Compound; Space group; Case; Theory; Remark; Result
the reaction Ni(CH3N(CH3)CH2C(CH3)O)(dmap)* → Ni(dmap)* + CH3N(CH3)CH2C(CH3)O* on Ni/Si-terminated NiSi(111); -; dmap: 1-dimethylamino-2-propoxide; optB88-vdW//rev-vdW-DF2; "the same calculation in rev-vdW-DF2 missed its lab check; the saddle has no imaginary mode on a rigid slab; the surface itself rearranges; further bonds break past the saddle"; forward activation barrier from the adsorbed reactant 0.38 eV
polar o-phase (Pca21) HfO2 (001) film with 6 layers of metal ions and vacuum on both sides; -; polar axis c, 1×2 cell, with 2 × (OH⁻ added on the positive face and H⁺ added on the negative face), doped with 2 Lu for Hf and 1 O vacancy per 52 Å² cell, dopants in the middle layers; r²SCAN+rVV10; "not checked against measurements; sensitive to the arrangement of H; its sign can depend on which middle layer the dopants took"; change in vacuum-level discontinuity on dopant incorporation (surface with positive polarization charge minus surface with negative polarization charge) -1.48 eV
Si(100)-(2×1) bearing one H and one OH per dimer, with the OH groups lined up along one side of the row; -; etch step (*Si)2(*SiH)Si(OH) + HF(g) + H2O(g) → (*Si)2(*SiH)SiF + H2O(g) + H2O(g) (HF replacing OH, with H2O as the proton's relay), 1.18 nm² cell; rev-vdW-DF2//r²SCAN+rVV10; not checked against measurements; "coadsorption energy of the two molecules before reaction (negative = bound) -1.41 eV; energy of reaction between the separated reactants and the separated products -0.33 eV; ΔE from separated reactants to adsorbed products, prior to desorption -1.06 eV; total desorption energy of both volatile products 0.73 eV"
a-InGaZnO (In:Ga:Zn = 1:4:1) with one O atom replaced by N; -; -; DD-PBE0; "a learned potential made the glass; not checked against measurements, and a related check on crystals missed; a single hole may be bound too weakly"; standard deviation over sites of the effective correlation energy U 0.63 eV
tetragonal Ta2OsB2; P4/mnc, no. 128; r2SCAN structure; r²SCAN with spin–orbit coupling; -; "specific Sharvin conductance, (001) plane 0.391 ×10¹⁵ S/m²; specific Sharvin conductance, (100) plane 0.304 ×10¹⁵ S/m²; specific Sharvin conductance, (110) plane 0.304 ×10¹⁵ S/m²; specific Sharvin conductance, (101) plane 0.353 ×10¹⁵ S/m²; specific Sharvin conductance, (111) plane 0.338 ×10¹⁵ S/m²"
SiHCH2CHCH2* decomposition to CH2CHCH2* + SiH* on an Si-terminated PtSi(011) slab with axes labelled so that b < a < c; -; -; harmonic transition-state theory on rev-vdW-DF2; "this method missed its lab check on barriers; the saddle has no imaginary mode on a rigid slab"; "log10 of the forward rate coefficient in s⁻¹ at 200 °C 7.6; log10 of the forward rate coefficient in s⁻¹ at 300 °C 8.8; log10 of the forward rate coefficient in s⁻¹ at 400 °C 9.6; log10 of the backward rate constant in site⁻¹ s⁻¹ at 300 °C and unit coverages 10.4"
the gas-phase ion-pair formation e⁻ + Mo(CO)5(PMe3) → Mo(CO)5⁻ + PMe3⁺ + e⁻; -; -; B2GP-PLYP-D3(BJ)//ωB97X-D3(BJ); not checked against measurements; Eth (thermochemical, 0 K) 7.98 eV
He + W system (two neutral atoms in free space); -; lowest electronic state found, classical scattering by the repulsive part of the potential, by centre-of-mass energy; scalar-relativistic Hartree-Fock; not checked against measurements; "σm at 100 eV 1.77 Å²; σm at 300 eV 0.911 Å²; σm at 1000 eV 0.389 Å²; σm at 3000 eV 0.156 Å²"
Sc/Ta co-substituted ZrO2 (monoclinic, P21/c) with cation fractions of 3.12% and 3.12%, respectively; -; stress-free, one quasi-random Zr30ScTaO64 cell; HSE06 on r²SCAN+rVV10 geometries; not checked against measurements; relative energy with respect to the ferroelectric Pca2_1 phase -63.5 meV per formula unit
reaction Ru(acac)2(CO)2* → Ru(CH3C(O)CHC(CH2)O)(acac)(CO)2* + H* on Ru(10-15); -; acac: acetylacetonate; RPBE//rev-vdW-DF2; -; transition-state energy referenced to the vapour-phase reactant 0.76 eV
a CuInP2S6-type monolayer of CuInP2S6; -; at +4% biaxial strain, relaxed from a polar start, dipole pointing up; HSE06 on r²SCAN+rVV10 geometries; not checked against measurements; "P_2D (out of plane, positive upward) 4.560 pC/m; change in electrostatic potential from the vacuum below to the vacuum above 0.515 V"
amorphous-phase Al2O3; -; reaction Al-O + CH3OH → Al-OCH3 + H-O of one molecule with one Al-O bond, at one 1.73 Å bond picked for a low transition state, with the attacked Al bonded to 4 O, and the leaving O to 3 Al at angles of 127° and 134° to the bond, with the molecule beside it, before it reacts; r²SCAN+rVV10; "a learned potential made the glass; other bonds change too"; "atoms-in-molecules (AIM) charge on the Al undergoing attack 2.48 e; net Bader charge on the departing O -1.60 e; q_Bader(O of the molecule) -1.32 e; transferred-H Bader charge 0.66 e"
4H-SiC; -; Ti atom occupying a Si lattice site, 4H polytype, charge -1, spin 1/2, on the quasi-cubic site of Si, about C1 symmetry, nucleus: C with 3 Si at 1.84 to 1.85 Å and 1 Ti at 2.12 Å, 2.12 Å from the atom with the most spin; PBEsol on HSE06 geometries; "not fully relaxed; sensitive to the k-mesh"; "¹³C isotropic hyperfine parameter a_iso -11.1 MHz; dipolar ¹³C hyperfine coupling constant T (A∥ = a_iso + 2T) -0.73 MHz; integrated spin magnetization in the atom's Voronoi volume 0.021 electrons"
wurtzite GaN (11-20) slab model (space group P63mc, 11 cation layers, no substrate); -; bare; r²SCAN+rVV10; not checked against measurements; "projection of the mid-slab polar displacement onto its bulk direction, normalized by the bulk magnitude 100 %; size of the in-plane polar shift between the cation and anion sublattices in the middle of the film 0.641 Å; mid-film cation–anion polar displacement (out-of-plane magnitude) 0.000 Å"
porous organosilicate glass (SiCOH) with two methyl groups to three Si (modelled as Si27C18O45H54); -; reaction Si-O + HCl → Si-Cl + H-O of one molecule with one Si-O bond, at one 1.62 Å bond picked as typical, with the attacked Si bonded to 3 O and 1 C, and the leaving O to 2 Si at an angle of 141° to the bond, in the product; r²SCAN+rVV10; the glass is a bond-switching model; "atoms-in-molecules (AIM) charge on the Si undergoing attack 3.06 e; net Bader charge on the departing O -1.49 e; q_Bader(Cl of the molecule) -0.76 e; transferred-H Bader charge 0.67 e"
gaseous Ga(OMe)3; -; name: trimethoxogallium; ωB97M-V without VV10//ωB97X-D3(BJ); not checked against measurements; mean static electronic polarizability volume α′ 11.5 Å^3
Mn + Ba system (two neutral atoms in free space); -; lowest electronic state found, head-on collision, by centre-of-mass energy; scalar-relativistic PBE0; not checked against measurements; "r_min at 1000 eV 0.620 Å; r_min at 3000 eV 0.4454 Å"
gaseous CF3O; -; name: trifluoromethoxy radical; PBE0-D3(BJ)//ωB97X-D3(BJ); not checked against measurements; "VIE 13.58 eV; vertical EA 3.36 eV; vertical detachment energy of the anion 5.31 eV"
interstitial C at the Al3Sc(111)/Ta-terminated WC-type TaN(0001) interface; -; one solute atom per 0.87 nm², matched at 1:4 surface cells, rotated by 0°, TaN strained by -1.6% and -1.6%; PBEsol; "the same calculation in r2SCAN missed its lab check; an idealized interface, with no sites tried inside the TaN; a lower, rearranged form isn't counted; the conductor would break within itself first"; Rice-Wang change in cleavage work per impurity atom (negative when embrittling), impurity left on the TaN side of the cleaved interface -0.33 eV
gas-phase abstraction CuI + H → Cu + HI; -; -; transition-state theory with Eckart tunneling on PBE0-D3(BJ)//ωB97X-D3(BJ); "not checked against measurements; in ωB97M-V at 300 °C it's limited by collisions, so only an upper bound; overstated, as the saddle lies below the reactants; the pair may be trapped as a complex"; "log10 of the high-pressure-limit rate constant (cm³ molecule⁻¹ s⁻¹) at 100 °C -8.7; log10 of the high-pressure-limit rate constant (cm³ molecule⁻¹ s⁻¹) at 200 °C -8.6; log10 of the high-pressure-limit rate constant (cm³ molecule⁻¹ s⁻¹) at 300 °C -8.6; log10 of the high-pressure-limit rate constant (cm³ molecule⁻¹ s⁻¹) at 400 °C -8.6"
bare bixbyite In2O3(111); -; "surface O atom (bonded to 2 In, and to Hf of the adsorbate; 0.3 Å above the adsorbate-free surface's top heavy atom) beside the adsorbed product of the step HfCl4 → HfCl3* + Cl*, coverage 0.56 per nm²"; r²SCAN ΔSCF on r²SCAN+rVV10 geometries; "its lab check passed, but had no case like this; the product may have lower forms"; "O 1s XPS binding energy referred to the vacuum level of the surface before adsorption and calibrated to a single measured peak 534.97 eV; XPS chemical shift of O 1s from the substrate component 0.03 eV; initial-state contribution to the O 1s core-level shift relative to the substrate peak -0.19 eV; ΔBE_final(O 1s) vs. substrate peak 0.22 eV"
bare (101) surface of anatase TiO2; -; Cl atom (bonded to Ti of the surface) of the adsorbed product of the step MoO2Cl* → MoO2* + Cl* (earlier: MoO2Cl2 dissociates at its bond to Cl), coverage 0.86 per nm²; PBEsol ΔSCF on r²SCAN+rVV10 geometries; "not checked against measurements; the product may have lower forms"; Cl 2p3/2 CLS vs. Mo-bonded Cl in gas-phase MoO2Cl2 -3.43 eV
disordered RuO2 layer on Ru(0001), with 3.8 OH per nm² (a model of ruthenium's native oxide) versus amorphous SiO2 with 4.1 OH per nm²; -; "initial uptake of tricarbonyl(trimethylenemethane)ruthenium after the inhibitor acetic acid (100 Pa; a layer with a one-molecule gap in each cell wherever it stays), precursor at 10 Pa"; transition-state theory on optB88-vdW//r²SCAN+rVV10 (no better than guessing on published processes); "r2SCAN+rVV10 missed its lab check on sticking probabilities; first steps on ideal surfaces, not a film's selectivity; one patch of a glass that a learned potential made; the limits are for a further step that takes 1 s or no time; the reference surface relaxed to a lower form; the slab has a lower form; this approach missed its lab check on selectivity; uptake on oxidised Ru is rough"; "lower-bound log₁₀ uptake-rate ratio, oxidised Ru/SiO2, at 150 °C -0.4; upper limit of the base-10 logarithm of the uptake rate on oxidised ruthenium relative to SiO2 at 150 °C 2.2"
a-InGaZnO (In:Ga:Zn = 2:3:1) with one O atom replaced by Cl; -; charge -1, as a chloride ion, with two electrons trapped near it, with Cl bonded to In at 2.53 Å, Zn at 2.68 Å; r2SCAN; "a learned potential made the glass; the ion has left its site, so it's more like an interstitial near a neutral vacancy"; "largest harmonic vibrational wavenumber with only the defect atoms free to move 243 1/cm; q_Bader of that Cl -0.67 e"
gas-phase dissociation CoCl2(NMe3)⁻ → CoCl2⁻ + NMe3; -; -; ωB97M-V//ωB97X-D3(BJ); not checked against measurements; dissociation energy at 0 K 0.22 eV
CH2NH* → CH2* + NH* on the Si-terminated C49-TiSi2(021) surface (a < c < b); -; -; harmonic transition-state theory on rev-vdW-DF2; "this method missed its lab check on barriers; the surface itself rearranges"; "log10 of the forward rate coefficient in s⁻¹ at 200 °C 5.9; log10 of the forward rate coefficient in s⁻¹ at 300 °C 7.3; log10 of the forward rate coefficient in s⁻¹ at 400 °C 8.2"
the gas-phase dissociative electron attachment e⁻ + YCl2(SH) → YCl(SH)⁻ + Cl; -; -; CCSD(T)//ωB97X-D3(BJ); not checked against measurements; Eth (thermochemical, 0 K) 3.72 eV
MoN(CO)* → Mo(CO)* + N* on Mo(110); -; -; r²SCAN+rVV10//rev-vdW-DF2; the same calculation in rev-vdW-DF2 missed its lab check; forward activation barrier from the adsorbed reactant 0.63 eV
SiBr* → Br* + Si* on Si-terminated tetragonal MoSi2(112); -; -; rev-vdW-DF2; "not checked against measurements; the surface itself rearranges"; reaction energy with each species adsorbed separately -0.58 eV
InGaZnO4 with an amorphous structure; -; "O atom (bonded to 2 In and 2 Zn; 2.92 Å from the defect) at an O vacancy (charge +2; the missing O was bonded to 2 In, 1 Ga and 1 Zn; nearest metals In at 2.3 Å, Zn at 2.4 Å, In at 2.5 Å, Ga at 2.8 Å and Zn at 3.3 Å)"; r2SCAN; "not checked against measurements; a learned potential made the glass; without the cell's charged background, about 0.2 eV higher per unit of positive charge; with the core hole its sign may differ"; "initial-state contribution to the O 1s binding energy shift from the average over O atoms in the defect-free film 0.53 eV; defect-induced initial-state shift in the O 1s binding energy of the same atom 0.32 eV"
amorphous InZnO_x (In/Zn = 1/2); -; "O atom (bonded to 2 In and 2 Zn; to 3 In and 2 Zn without the defect; 3.39 Å from the defect) at an O vacancy holding two H (charge 0; as two H on metals; the missing O was bonded to 4 In; nearest metals In at 2.3 Å, In at 2.6 Å, In at 2.6 Å, In at 2.8 Å and Zn at 3.0 Å)"; HSE06 on r²SCAN geometries; "such values missed their lab check; a learned potential made the glass"; ¹⁷O quadrupolar coupling constant C_Q 1.40 MHz
the gas-phase dissociative ionization e⁻ + AlH(nPr) → Al(nPr)⁺ + H + 2 e⁻; -; -; ωB97M-V//ωB97X-D3(BJ); not checked against measurements; Eth (thermochemical, 0 K) 9.19 eV